Computed values

[hybrid DFT (HSE06)] interstitial O in amorphous In-Zn-O with an In/Zn atomic ratio of 1/5, at a site where it rests at charge 0 as a peroxide ion, with O bonded to In at 2.13 Å, In at 2.44 Å, and O bonded to Zn at 1.97 Å, Zn at 2.07 Å, In at 2.22 Å (remark: a learned potential made the glass; not checked against measurements, and a related check on crystals missed; one site in one model): transition level ε(0/2−) measured from the VBM = 1.21 eV
[HSE06 ΔSCF on r2SCAN geometries] a-InGaZnO4 (cooling rate 270 K/ps), O atom (neighbours Zn at 1.91 Å (which has 4 O), Zn at 1.92 Å (5 O), In at 2.03 Å (5 O)), pristine structure from quench run 3 (remark: not checked against measurements; a learned potential made the glass): O 1s core-level shift (CLS) from the mean O binding energy in the pristine film = -0.84 eV
[RPBE] Si substituting for Co at the coincidence interface of B20 CoSi(001) with Ti(0001), one antisite atom per 1.15 nm², matched at 6:15 surface cells, rotated by 0°, Ti strained by 3.4% and -0.5% (remark: the same calculation in r2SCAN missed its lab check; an idealized interface, with no sites tried inside the Ti; the partner has distorted; a lower, rearranged form isn't counted; the interface was relaxed in a higher electronic state; the conductor would break within itself first): Rice-Wang change in the work of separation per antisite atom, antisite on the Ti fracture surface (negative if embrittling) = -0.73 eV
[ωB97M-V//ωB97X-D3(BJ)] gas-phase dissociation MoCl4(NEt2)⁺ → MoCl3(NEt2)⁺ + Cl (remark: not checked against measurements; far from the other functionals; the ion is at best metastable): dissociation energy (T = 0 K) = 1.33 eV
[TASK on r2SCAN geometries] monoclinic β-Ga2O3 (C2/m) with 2.5% of the Ga atoms replaced by Nb (9.5×10²⁰ cm⁻³), periodically repeated neutral dopants, site with 6 O neighbors and point symmetry m, r2SCAN lattice constants of the pristine host, no SOC (remark: not checked against measurements; its carriers are neither clearly free nor bound): calculated average position of the spin-majority impurity-derived gap band with respect to the valence band top = 3.96 eV, calculated lower edge of the spin-up (majority) impurity band in the bandgap relative to EV = 3.95 eV, calculated in-gap IB maximum, E_max − Ev (majority spin) = 3.97 eV, majority-spin in-gap impurity band (IB) filling factor = 100 %, percentage niobium character of the dopant-induced in-gap band in the majority spin channel = 81 %, contribution of the atoms neighboring Nb to the majority-spin in-gap impurity band = 8 %
[DFT (PBEsol)] CoAl [Pm-3m], suspended (110)-oriented film, 0.8 nm in thickness,, 4 atomic layers thick, top surface covered by an ordered chlorine overlayer at 8.9 atoms nm⁻², T = 300 K, current ∥ [001] (remark: not checked against measurements; the adsorbed atoms are so close that they probably repel and overlap): width-normalised ballistic conductance for a chemical potential shift of -0.2 eV = 12.5 G₀/nm, width-normalised ballistic conductance for a chemical potential shift of -0.1 eV = 10.7 G₀/nm, width-normalised ballistic conductance for a chemical potential shift of +0.1 eV = 7.58 G₀/nm, width-normalised ballistic conductance for a chemical potential shift of +0.2 eV = 6.75 G₀/nm
[r2SCAN+rVV10 on rescaled rev-vdW-DF2 geometries] subsurface P interstitial at the Si-terminated (112) surface of tetragonal MoSi2, 1.2 P/nm², most stable site at depth ≤ 2.15 Å (remark: the same calculation in rev-vdW-DF2 missed its lab check on pure metals; a host atom moved far off its site; metastable, as a structure with a displaced host atom lies over 1 eV lower): phosphorus absorption energy (gas reference: PH3 minus 3/2 H2, negative for exothermic uptake) = 3.83 eV, energy difference ΔE with respect to P at the surface adsorption site = 4.82 eV
[B3LYP-D4/C-PCM with no outer waters] aqueous [Ti(C5H7O2)(OH)3(H2O)] complex, distorted octahedral, singlet, ligand bound by 2 carbonyl O; ligand, in any protonation state: acetylacetonate: shortest bond length from Ti to the ligand's carbonyl O = 2.041 Å, longest bond length from Ti to the ligand's carbonyl O = 2.049 Å, shortest Ti–OH bond length = 1.838 Å, Ti–OH bond length (max) = 1.861 Å, Ti–Ow bond distance = 2.335 Å
[PBEsol (partly with r2SCAN force constants) + T-matrix and Boltzmann transport] α-Al2O3 [R-3c], Ba(Al), 1E20 defects/cm3 of charge -1, Ba relaxes away from the ideal site, no phonon scattering by carriers, single-mode RTA, 300 K (remark: the same calculation in r2SCAN missed its lab check on dopants that give free carriers; the defect's scattering is probably a little low): phonon frequency f_50 at 50% of the accumulated κph = 4.6 THz, phonon MFP at 50% thermal conductivity accumulation = 35 nm
[r2SCAN on PBEsol geometries] Al3Sc [Pm-3m], hydrogen atoms inserted at random interstitial positions, 2.9 defects per 100 lattice sites, starting position selected by DFT screening (remark: the interstitials may not be on their most stable site): rough proportion of the projected density of states (PDOS) at the Fermi energy due to scandium = 70 %, rough proportion of the projected density of states (PDOS) at the Fermi energy due to aluminum = 29 %, rough proportion of the projected density of states (PDOS) at the Fermi energy due to hydrogen = 0.0 %
[r2SCAN+rVV10] bare (110) face of tungsten, reaction Hf(NMe2)4 → C8H23HfN4* + H* (by C-H scission; Hf(NMe2)4 = tetrakis(dimethylamido)hafnium) at a full inhibitor layer of 1,3-dimethylimidazol-2-ylidene (bound by IMe → C5H7N2* + ½ H2; 3.4 per nm²), less one molecule per cell,, surface cell area 1.48 nm²: q_Bader of the reacting W atom at the transition state = 0.18 e, q_Bader of the reacting C atom at the transition state = 0.17 e, q_Bader of the reacting H atom at the transition state = -0.17 e
[a mean-field microkinetic model on optB88-vdW//rev-vdW-DF2 (worse than guessing on published processes)] thermal ALD, film: CoSi2, starting surface: CoSi2(111), Si-terminated, pulse sequence: Co(CH2CHCH2)(CO)3, SiH3Cl, doses: 10 Pa for 2 s then 100 Pa for 10 s, with 5 s purges (remark: this model missed its lab check; growth from the precursor alone may be false; the model has no sink for the precursor's carbon, so any that stays limits growth; some by-products' volatility is assumed; saturation is unsure, as dense layers rebuild the surface; unlimited, CVD-like growth from an endless supply of gas, with solid C favoured): net Co gain per ALD cycle at a substrate temperature of 400 °C = 12 atoms/nm², net Si gain per ALD cycle at a substrate temperature of 400 °C = 24 atoms/nm²
[LAK on r2SCAN geometries] amorphous indium-zinc oxide (5:1 In:Zn), O atom (bonded to 3 In and 1 Zn; 3.47 Å from the defect) at interstitial H (charge +1; as a hydroxyl; nearest metals Zn at 2.6 Å, In at 2.7 Å, Zn at 2.8 Å, In at 2.9 Å and In at 3.2 Å) (remark: such values missed their lab check; a learned potential made the glass): C_Q (e²qQ/h) of ¹⁷O = -1.02 MHz
[ωB97M-V/SMD//B3LYP-D4 with no outer waters] aqueous conversion of [Ni(P2O7)(H2O)4]²⁻ (octahedral, triplet, ligand bound by 2 phosphoryl O) to [Ni(P2O7)(H2O)5]²⁻ (octahedral, triplet, ligand bound by 1 phosphoryl O), balanced by liquid water; ligand, in any protonation state: pyrophosphate (remark: not checked against measurements): standard free energy change ΔG° at 25 °C = 31.4 kJ/mol
[LAK on r2SCAN geometries] In-Ga-Zn oxide (amorphous, 4:2:3 metal atomic ratio), In atom (neighbours O at 2.10, 2.11, 2.16, 2.38 and 2.40 Å; H at 1.88 Å; nearest metal Zn at 2.82 Å; 1.88 Å from the defect) at interstitial H (charge -1; as H on metal; nearest metals In at 1.9 Å, Ga at 2.0 Å, Ga at 2.1 Å, Ga at 2.8 Å and Zn at 3.4 Å) (remark: such values missed their lab check, which had only other elements; a learned potential made the glass; usually not the lowest form at this charge): C_Q (e²qQ/h) of ¹¹⁵In = -138 MHz, quadrupolar asymmetry parameter ηQ = 0.59
[r2SCAN + transition-state theory with r2SCAN vibrations] Ni adatom on Ni-terminated δ-Ni2Si(100), unreconstructed surface, lowest-energy termination (remark: this method missed its lab check on pure metals' adatoms): log10 of the [010]-direction defect diffusion coefficient in cm²/s at 300 °C = -11.5, base-10 logarithm of the surface mass-transport coefficient δD in cm³ s⁻¹ in the [010] direction at 100 °C, stoichiometric material = -29.8, base-10 logarithm of the surface mass-transport coefficient δD in cm³ s⁻¹ in the [010] direction at 300 °C, stoichiometric material = -22.8, base-10 logarithm of the surface mass-transport coefficient δD in cm³ s⁻¹ in the [010] direction at 400 °C, stoichiometric material = -20.9
[r2SCAN-D4//ωB97X-D3(BJ)] electron-impact ion-pair formation from gas-phase Al(OAc)2 yielding Al(OAc)⁺ and OAc⁻ (remark: not checked against measurements): thermochemical threshold Eth(0 K) = 8.65 eV
[hybrid DFT (HSE06)] beta-Si3N4 [P63/m], B on Si's site next to P on Si's site, charge -1, spin 1/2, about C1 symmetry, nucleus: B with 4 N at 1.59 to 1.61 Å, part of the defect, 3.04 Å from the atom with the most spin (remark: this charge is never the stable one; in a test radical the isotropic part was over 25% off the all-electron value): A(¹¹B) principal value (smallest in magnitude) = 58.7 MHz, ¹¹B principal hyperfine component A2 (intermediate in magnitude) = 59.0 MHz, ¹¹B principal hyperfine component Azz (largest in magnitude) = 76.4 MHz, core polarisation term of the ¹¹B isotropic HFCC = -5.50 MHz
[a collision-limit estimate on PBE0-D3(BJ)] gas-phase reaction Ru(iPrCp)2 → Ru(iPrCp) + iPrCp (remark: not checked against measurements): log10 of the upper limit to the high-pressure-limit rate constant (s⁻¹) at 200 °C = -40.7, log10 of the upper limit to the high-pressure-limit rate constant (s⁻¹) at 300 °C = -29.5, log10 of the upper limit to the high-pressure-limit rate constant (s⁻¹) at 400 °C = -21.7
[r2SCAN molecular dynamics] (100) face of silicon, 2×1 reconstructed and covered with one hydrogen per dimer atom, after gaining 0.8 HF units per square nanometer, recoil ejection of F from the surface, momentum imparted along the outward normal to the topmost atom, F, held to the surface by 1 F-Si bond, 1.18 nm² surface cell at 0 K (remark: this method missed its lab check on differences between elements' cohesive energies): recoil energy at the ejection threshold = 7.21 eV, recoil threshold in units of the frozen-atom removal energy = 1.21
[ωB97M-V//ωB97X-D3(BJ)] the gas-phase dissociation MoCp(OH)2⁻ → MoCp(OH)⁻ + OH (remark: not checked against measurements): dissociation energy (T = 0 K) = 4.23 eV
[r2SCAN+rVV10] B- and P-doped silica glass with B:P:Si = 3:2:14 (simulated as Si28B6P4O75), one Kr atom, at the limiting constriction of one cell, ringed by 5 Si, 1 B, 1 P and 7 O atoms, centre 2.05 Å from the nearest atom of the unperturbed matrix, nearest contact Kr–O at 2.66 Å (remark: not checked against measurements; the glass is a bond-switching model): percolation barrier for permeation through the glass, measured from the free gas = 1.53 eV, migration barrier from the lowest-energy site to the highest saddle point on the most favorable path through the glass = 1.69 eV, ZPE-corrected minus uncorrected permeation barrier = 0.02 eV
[optB88-vdW//rev-vdW-DF2] the reaction CH3CH* → CH3C* + H* on Ir(111) (remark: the same calculation in rev-vdW-DF2 missed its lab check; the saddle is mainly another motion than the bond's breaking): activation barrier relative to the adsorbed reactant = 0.03 eV
[r2SCAN-D4//PBE0-D3(BJ)] gas-phase reaction ZrPhCl3 → ZrCl3 + Ph (remark: not checked against measurements): bond dissociation enthalpy at 298 K = 314.9 kJ/mol
[DFT (r2SCAN)] Cu3Pd [Pm-3m], (111) superlattice intrinsic stacking fault, 1/3[-1-12] translation across the fault plane (remark: this method missed its lab check): fault energy per unit area = -31.4 mJ/m²
[RPBE//rev-vdW-DF2] OOH* dissociation to O2* + H* at the (111) surface of rhodium (remark: a bond is so stretched that an adsorbate may be little more than its pieces; the barrier may be far too high, as the path may not begin at the reactant's lowest pose; only an estimate, as no saddle converged): activation barrier relative to the adsorbed reactant = 0.58 eV
[r2SCAN+rVV10//rev-vdW-DF2] CH3C(O)CHC(CH2)O* + O* → CH2C(O)CHC(CH2)O* + OH* on Co(0001) (remark: the same calculation in rev-vdW-DF2 missed its lab check; the barrier may be too low, as DFT didn't follow the whole path): E_act vs. separately adsorbed reactants = 0.99 eV
[r2SCAN+rVV10] substrate-free ZrO2 film 5 cation layers thick, cut parallel to the (210) plane of the antipolar Pbca crystal, pristine surface, indexed using lattice parameters 10.1, 5.3 and 5.1 Å (remark: the same calculation in HSE06 missed its lab check; the k-mesh can miss a band edge): bulk-referenced ionization potential on the side with the higher vacuum level = 6.37 eV, bulk-referenced ionization potential on the side with the lower vacuum level = 6.26 eV
[DFT (r2SCAN)] GaAs [F-43m], interstitial hydrogen at the 90° Shockley partial with an arsenic core, Burgers vector 1/6⟨112⟩, line along ⟨110⟩, glide plane (111), core structure: glide set, with the double-period reconstruction, one defect per 16.0 Å of line: nearest-neighbor distance of H at the dislocation core, charge state -1 = 1.52 Å, q_Löwdin(H) at the dislocation core, defect charge q = -1 = -0.01 e, distance of the lowest-energy site from the dislocation core centre, charge state -1 = 1.8 Å, percentage excess in Voronoi volume, in the pristine core, at its preferred site in charge state -1 = 2.4 %
[transition-state theory on HSE06-D3(BJ)//r2SCAN+rVV10 with a ωB97M-V cluster correction] Si0.5Ge0.5(100)-(2×1):H (one H per dimer atom), etch step (*Ge)2(*GeH)Si(OH) + H2O(g) + H2O(g) → (*Ge)2Si(OH)2 + *GeH2 + H2O(g) (H2O breaking the Si-Ge dimer bond, with a second H2O as the proton's relay), central Si with r(Si–O) = 1.66 Å and r(Si–Ge) = 2.39, 2.39, 2.46 Å before reaction, scissile bond 2.46 Å, A_cell = 1.22 nm² (remark: r2SCAN+rVV10 missed its lab check on barriers; one random arrangement of the alloy): common logarithm of the rate coefficient in s⁻¹ for crossing the barrier from the adsorbed state at 25 °C = -4.8, common logarithm of the rate coefficient in s⁻¹ for crossing the barrier from the adsorbed state at 250 °C = 2.0, common logarithm of the rate coefficient in s⁻¹ for crossing the barrier from the adsorbed state at 600 °C = 5.6
[hybrid DFT (HSE06)] GaAl7N8 [Cm], H on N's site, an ordered alloy, on the 4b site with 3 Al + 1 Ga neighbours at a mean 1.90 Å: most positive stable charge state = 2 e
[r2SCAN-D4//ωB97X-D3(BJ)] gas-phase dissociative ionization e⁻ + Ga(tBu)3 → Ga(tBu)2 + tBu⁺ + 2 e⁻ (remark: not checked against measurements): thermochemical threshold Eth(0 K) = 8.97 eV